counterpoise-corrected MP2/CBS with CCSD(T) correction for pairs and strains gives the system with formula (HF)2(HCl)(HBr)(H2S) a cluster binding energy per molecule of 17.4 kJ/mol.